Compound, System, Method, Remark, Initial-state In 1s binding energy relative to the average for indium in the defect-free film [eV], "Initial-state contribution to the In 1s binding energy shift, referenced to the same atom with no defect present [eV]"
amorphous InGaZnO4, "In atom (bonded to 5 O; 3.82 Å from the defect) at interstitial H (charge +1; as a hydroxyl; nearest metals Zn at 2.3 Å, Zn at 2.3 Å, Zn at 2.5 Å, In at 2.6 Å and Ga at 2.9 Å)", r2SCAN meta-GGA, "not checked against measurements; a learned potential made the glass; without the cell's charged background, about 0.2 eV higher per unit of positive charge; with the core hole its sign may differ", 0.33, 0.06